{"formula": "HfTiZr2O8", "sg": "P1, no. 1", "xc": "SevenNet-l3i5 (machine-learned potential)", "mixing energy relative to HfZrO4 and TiZrO4 in the P21 structure [meV per atom]": -2.654}